We ran HSE06 hybrid DFT on Ga_As near the interface of pseudomorphic In$_{0.5}$Ga$_{0.5}$As on InP(001) (9.6 angstroms inside the In$_{0.5}$Ga$_{0.5}$As from interface 2, at a site with 2 Ga and 2 In bonds) (remark: one site in one model) and found that its total spin moment in charge state 0 is 0.00 μ_B, its shortest bond distance from the Ga atom, to a neighboring Ga, charge state 0 is 2.423 Å and its IAO partial charge on Ga (charge state 0) is -0.17 e. When near-interfacial V_O in an amorphous La$_2$O$_3$/HfO$_2$ bilayer, both layers amorphous (distance to interface 1 = 3.5 Å, in a-La$_2$O$_3$, La coordination number 4) is calculated with HSE06 hybrid DFT (remark: one site in one model), the total spin moment in charge state 0 is 0.00 μ_B, the closest La–La distance across the vacancy at charge 0 is 3.70 Å and the largest Hirshfeld-projected spin on any one atom, an La atom, charge state 0 is 0.20 μ_B. When an extra Y atom in hydrogenated amorphous silicon carbide (SiC:H) with 42% H (q = +3, average of the lowest-energy sites of the cells) is calculated with r2SCAN meta-GGA (remark: the glass is a bond-switching model), the N↑ − N↓ is 0.0 μ_B. When a Si vacancy near the interface of SiO2 on 4H-SiC(11-20) (3.8 Å into the 4H-SiC from interface 1, at a site bonded to 4 C) is calculated with HSE06 hybrid DFT (remark: one site in one model; the defect moves or rebonds away from this site), the total spin moment in charge state +1 is 1 μ_B, the closest C–C distance across the vacancy at charge +1 is 1.56 Å and the largest Hirshfeld-projected spin on any one atom, an C atom, charge state +1 is 0.46 μ_B. We ran HSE06 hybrid DFT on a substitutional Si at the Ga dangling-bond site (three N neighbours) near the interface between Si$_3$N$_4$ and the polar faces of Al$_{0.25}$Ga$_{0.75}$N (interface 1: metal-face Al$_{0.25}$Ga$_{0.75}$N(0001)/Si$_3$N$_4$, 0.6 Å into Al$_{0.25}$Ga$_{0.75}$N) (remark: one site in one model; the defect moves or rebonds away from this site) and found that its total spin moment in charge state +2 is 0.00 μ_B, its d(Si–N), shortest bond of the Si atom, q = +2 is 1.746 Å and its IAO partial charge on Si (charge state +2) is 1.45 e. We ran HSE06 hybrid DFT on V_O with added N near the a-Al$_2$O$_3$/a-InGaZnO$_4$ interface (depth in a-InGaZnO$_4$ = 6.6 Å, relative to interface 2) (remark: one site in one model; the defect moves or rebonds away from this site) and found that its total spin moment in charge state +4 is 1 μ_B, its d(N–O), shortest bond of the N atom, q = +4 is 1.334 Å, its IAO partial charge on N (charge state +4) is -0.01 e and its largest Hirshfeld-projected spin on any one atom, an N atom, charge state +4 is 0.50 μ_B. We ran HSE06 hybrid DFT on an In dangling bond (backed by two P and one O) with added F near the interface of Al2O3 on In-terminated InP(001) (0.4 Å into the InP from interface 1, the upper cation-terminated (001) face of InP against Al2O3) (remark: one site in one model; the passivant also bonds to other atoms) and found that its total spin moment in charge state 0 is 0.00 μ_B, its d(F–In), shortest bond of the F atom, q = 0 is 2.182 Å and its IAO partial charge on F (charge state 0) is -0.56 e. We ran HSE06 hybrid DFT on H interstitial near the GeO$_2$–Ge(110) interface (distance to interface 2 = 0.9 Å, in a-GeO$_2$, CN(O) = 1 at q = +1, CN(O) = 1 at q = -1) (remark: one site in one model; the H stays a proton, with its electrons on the stack's own atoms) and found that its total spin moment in charge state 0 is 1 μ_B, its d(H–O), shortest bond of the H atom, q = 0 is 0.975 Å, its IAO partial charge on H (charge state 0) is 0.39 e and its largest Hirshfeld-projected spin on any one atom, an Ge atom, charge state 0 is 0.41 μ_B. When Al on Si's site near the interface of SiO2 on Si(001) (model 3) (1.6 Å into the amorphous SiO2 from interface 2, at a site bonded to 4 O) is calculated with HSE06 hybrid DFT (remark: one site in one model), the total spin moment in charge state -1 is 0.00 μ_B, the d(Al–O), shortest bond of the Al atom, q = -1 is 1.726 Å and the IAO partial charge on Al (charge state -1) is 1.38 e. When interstitial H near the interface of amorphous Y2O3 on amorphous SiO2 (3.8 Å into the amorphous Y2O3 from interface 1, bonded to 1 O at charge +2, bonded to 3 Y at charge -1) is calculated with HSE06 hybrid DFT (remark: one site in one model), the total spin moment in charge state +1 is 0.00 μ_B, the d(H–O), shortest bond of the H atom, q = +1 is 1.002 Å and the IAO partial charge on H (charge state +1) is 0.34 e. We ran HSE06 hybrid DFT on S substituted for the threefold-coordinated N of a dangling bond backed by three Ga, near the HfO$_2$/GaN(0001) interface (1.2 Å deep in GaN, interface 2, N-face (000-1) GaN/HfO$_2$) (remark: one site in one model) and found that its total spin moment in charge state 0 is 0.00 μ_B, its d(S–Ga), shortest bond of the S atom, q = 0 is 2.261 Å and its IAO partial charge on S (charge state 0) is -0.24 e. We ran HSE06 hybrid DFT on O interstitial near the Si$_2$N$_2$O–Si(001) interface (depth 0.6 Å in Si (interface 2), bonded to 2 Si in charge state 0 and to 2 Si in charge state -2) (remark: one site in one model; its rebonding leaves an atom further out short of a bond; the defect moves or rebonds away from this site) and found that its total spin moment in charge state -2 is 0.00 μ_B, its d(O–Si), shortest bond of the O atom, q = -2 is 1.649 Å and its IAO partial charge on O (charge state -2) is -0.91 e. We ran HSE06 hybrid DFT on H_i in the interface region of HfO$_2$ on In-terminated InP(001) (4.5 Å into the InP from interface 2, the lower cation-terminated (001) face of InP against HfO2, bonded to 1 H at charge +1, bonded to 1 In at charge -1) (remark: one site in one model; its depth differs with its charge) and found that its total spin moment in charge state -1 is 0.00 μ_B, its d(H–In), shortest bond of the H atom, q = -1 is 1.843 Å and its IAO partial charge on H (charge state -1) is -0.24 e. When an extra La atom in organosilicate glass (SiCOH) with one methyl group to each Si (charge +1, mean over cells) is calculated with r2SCAN meta-GGA (remark: the glass is a bond-switching model; a saddle is unconfirmed; charge or spin leaves the guest in some cells), the total magnetic moment at the transition state of migration is 0.0 μ_B and the strain energy of the glass at the transition state of migration is 10.40 eV. We ran HSE06 hybrid DFT on a Ga vacancy near the SiO$_2$/GaN(1-100) interface (6.3 Å into the GaN from interface 1, site bonded to 4 N) (remark: one site in one model; the defect moves or rebonds away from this site) and found that its total spin moment in charge state +3 is 0.00 μ_B and its closest N–N distance across the vacancy at charge +3 is 1.27 Å. We ran HSE06 hybrid DFT on B interstitial near the amorphous HfO$_2$/amorphous InGaZn$_4$O$_7$ interface (1.3 Å into the amorphous InGaZn4O7 from interface 2, bonded to 4 O at charge +3) (remark: one site in one model) and found that its total spin moment in charge state +3 is 0.00 μ_B, its d(B–O), shortest bond of the B atom, q = +3 is 1.415 Å and its IAO partial charge on B (charge state +3) is 0.50 e. We ran HSE06 hybrid DFT on V_O with added Cl near the a-La$_2$O$_3$/a-SiO$_2$ interface (depth in a-La$_2$O$_3$ = 0.5 Å, relative to interface 1) (remark: one site in one model) and found that its total spin moment in charge state +1 is 0.00 μ_B, its d(Cl–Si), shortest bond of the Cl atom, q = +1 is 2.097 Å and its IAO partial charge on Cl (charge state +1) is -0.16 e. We ran HSE06 hybrid DFT on carbon on the oxygen site with added hydrogen near the interface of a-SiO$_2$ on a-InGaZnO$_4$ (depth in a-InGaZnO$_4$ = 2.5 Å, relative to interface 2) (remark: one site in one model; its depth differs with its charge) and found that its total spin moment in charge state 0 is 1 μ_B and its largest Hirshfeld-projected spin on any one atom, an In atom, charge state 0 is 0.44 μ_B. We ran HSE06 hybrid DFT on B on Si's site near the interface of SiO2 on Si0.75Ge0.25(001) strained to Si (1.1 Å into the amorphous SiO2 from interface 1, at a site bonded to 4 O) (remark: one site in one model) and found that its total spin moment in charge state -1 is 0.00 μ_B, its d(B–O), shortest bond of the B atom, q = -1 is 1.454 Å and its IAO partial charge on B (charge state -1) is 0.66 e. When substitutional Cr on the Mo site with an adjacent H adatom in freestanding single-layer 2H-MoTe$_2$ is calculated with HSE06 hybrid DFT (remark: the same atoms are lower as another defect; may be a broken-symmetry spin state; such sites, shapes and spins missed their lab check), the total spin magnetisation (q = +1) is 0.0 μ_B, the total spin magnetisation (q = 0) is 1 μ_B, the total spin magnetisation (q = -1) is 2 μ_B and the total spin magnetisation (q = -2) is 3 μ_B. We ran HSE06 hybrid DFT on a Si vacancy with added H near the interface of HfO2/SiO2 on Si(001) (top interface SiO$_2$/Si(001), no. 1, 3.0 Å on the Si side) (remark: one site in one model) and found that its total spin moment in charge state +1 is 0.00 μ_B, its d(H–Si), shortest bond of the H atom, q = +1 is 1.487 Å and its IAO partial charge on H (charge state +1) is -0.09 e. We ran HSE06 hybrid DFT on O interstitial near the amorphous HfO$_2$/amorphous Al$_2$O$_3$ interface (at a depth of 1.7 Å in amorphous Al$_2$O$_3$ from interface 1, bonded to 2 Al + 1 Hf for q = +2 and to 3 Al for q = -2) (remark: one site in one model; its depth differs with its charge) and found that its total spin moment in charge state -1 is 1 μ_B, its d(O–Al), shortest bond of the O atom, q = -1 is 1.901 Å, its IAO partial charge on O (charge state -1) is -0.52 e and its largest Hirshfeld-projected spin on any one atom, an O atom, charge state -1 is 0.70 μ_B. We ran HSE06 hybrid DFT on a gallium vacancy near the interface of Al$_2$O$_3$ with the As-terminated (001) surface of In$_{0.5}$Ga$_{0.5}$As (interface 1 (Al$_2$O$_3$ on the upper As-terminated (001) face of In$_{0.5}$Ga$_{0.5}$As), 8.3 Å into In$_{0.5}$Ga$_{0.5}$As, bonded to 4 As) (remark: one site in one model) and found that its total spin moment in charge state -3 is 0.00 μ_B and its closest As–As distance across the vacancy at charge -3 is 3.44 Å. We ran HSE06 hybrid DFT on interstitial Cl near the interface of SiO2 on Si3N4 (2.5 Å into the amorphous SiO2 from interface 2, bonded to 1 N at charge +1, bonded to 1 Si at charge -1) (remark: one site in one model) and found that its total spin moment in charge state -1 is 0.00 μ_B, its d(Cl–Si), shortest bond of the Cl atom, q = -1 is 2.373 Å and its IAO partial charge on Cl (charge state -1) is -0.52 e.